Computed values

YBi(PO₄)₂ in I-4m2, #119 by r²SCAN -> number of 4d electrons per yttrium atom in filled states 1.1, Y 4d-band center vs. VBM (occupied states) -3.68 eV, number of 6s electrons per bismuth atom in filled states 1.9, Bi 6s-band center vs. VBM (occupied states) -7.26 eV, number of 6p electrons per bismuth atom in filled states 1.1, Bi 6p-band center vs. VBM (occupied states) -4.82 eV
KVBr₂F₄ in C2/m, #12 by r2SCAN+rVV10 -> hole band mass in a direction inclined at 3° to [100] 3.0 m₀, m*h,b 3.7 m₀, hole effective mass at 3° from the normal to the ab plane 6.6 m₀
CsTlCu₂I₄ in I222, #23 by r2SCAN shifted to the HSE06 gap with spin–orbit coupling -> RI (long-wavelength limit) 2.07, optical permittivity ε_opt 4.27, n(589 nm) 2.17, long-wavelength birefringence 0.079, birefringence at 589 nm 0.086, Abbe number (νd) 13
TiPd5Cu4 in P4/mmm by r²SCAN (remark: elastically unstable) -> elastic constant C11 175 GPa, elastic constant C12 185 GPa, elastic constant C13 149 GPa, elastic constant C33 238 GPa, elastic constant C44 87.3 GPa, elastic constant C66 106 GPa
CaMgGe₂ in Pnma, #62 by r²SCAN -> ħω_p 3.13 eV, rms band velocity at the Fermi level 4.22 ×10⁵ m/s, ρλ 22.9 ×10⁻¹⁶ Ω m², minimum plasma frequency 1.87 eV, maximum plasma energy ħω_p 4.10 eV, resistivity–mean free path product along the best axis 13.8 ×10⁻¹⁶ Ω m²
Mg3Pt2Ag in Cmmm by r²SCAN -> Fermi-level density of states g(EF) in the presence of SOC 0.28 per eV per atom
Y₃ZrAl₈ in R3m, #160 by r²SCAN -> ρλ along the worst axis 38.9 ×10⁻¹⁶ Ω m²
Ca3La2Ag4 in P-3m1 by r²SCAN -> magnetization 0.045 T, Fermi-level spin polarization 9 %